DFT results

Calculations on the ligand transfer F* + AlCl(CH3)2 → CH3* + AlFCl(CH3), which hands CH3 to a top Zr atom (originally bonded to 6 F) on (100) surface of β-ZrF₄ (1.54 nm² surface cell) with r2SCAN+rVV10 yield a C-Zr distance at the transition state (a bond that the reaction forms) of 2.27 Å, a Al-F distance at the transition state (a bond that the reaction forms) of 1.74 Å, a Al-C distance at the transition state (a bond that the reaction breaks) of 2.64 Å, a F-Zr distance at the transition state (a bond that the reaction breaks) of 2.19 Å and a lower bound on the transition state's imaginary frequency of 127 cm-1.